{"formula": "Si dangling bond (backed by two Si and one Ge) with added H near the interface of HfO2/SiO2 on Si0.5Ge0.5(001) strained to Si", "case": "0.6-Å depth in Si0.5Ge0.5 relative to interface 4, where the lower (001) face of Si0.5Ge0.5 meets SiO2", "xc": "DFT-HSE06", "remark": "one site in one model; a lower structure may be missing; this method missed its lab check", "binding energy (positive if bound) relative to interstitial H 6.7 Å into the Si0.5Ge0.5 (Fermi level at mid-gap of Si0.5Ge0.5) [eV]": 2.35, "binding energy (positive if bound) relative to interstitial H 6.7 Å into the Si0.5Ge0.5 (Fermi level at the CBM of Si0.5Ge0.5) [eV]": 1.61}